Computed values

At the LDA (VWN) level, an AgLi2P(0001) slab [P6_3/mmc, no. 194] (slab thickness = 15.3 Å) (remark: doubtful: it includes the strain energy of another functional's geometry) shows a specific surface energy of 0.55 J m⁻².
According to WC, Cl substituting for Se in Cu3Se2 [P-421m] (25% Cl) has a near-Fermi-level density of states (DOS, window half-width ≈ 0.4 eV) of 0.475 states/eV per atom.
At the rev-vdW-DF2 level, a 2D slab of WSSe [Imm2, no. 44] (2-layer-thick film) (remark: doubtful) shows a conduction-band effective mass of 0.49 m0.
According to LDA, AlB2-type YB2 has a theoretical E_gap of 0.00 eV. Experiment gives it a band gap of 0 eV (metallic, no gap).
At the SevenNet-l3i5 (machine-learned potential) level, a neutral vacancy on the carbon sublattice (V_C) in GeSi4C [Imm2, no. 44] (30-atom host supercell, chemical potentials taken from the elemental phases) (remark: doubtful: it relaxed to a cell whose proportions differ from the given one's by over 8%) shows a formation enthalpy of 0.11 eV.
According to PET-OMat-S (machine-learned potential), an AlGaNiRu(110) slab [P4mm, no. 99] (slab thickness = 6.3 Å) has a specific surface energy of 1.60 J m⁻².
At the WC level, a neutral vacancy on the germanium sublattice (V_Ge) (site 4 of 4) in SnGe2N4 [Pm, no. 6] (28-atom host supercell, chemical potentials taken from the elemental phases) (remark: doubtful: it includes the strain energy of another functional's geometry) shows a formation enthalpy of 7.71 eV.
According to LDA, an IrLaSi3(100) slab [I4mm, no. 107] (slab thickness = 4.3 Å) has a near-Fermi-level density of states (DOS, window half-width ≈ 0.2 eV) of 0.642 states/eV per atom.